Simulation summary

| Compound | Space group | Functional | Density of states N(E) averaged over approximately EF ± 0.4 eV [states/eV per atom] |
|---|---|---|---|
| Hf₂S₃ | No. 148 | r2SCAN | 0.363 |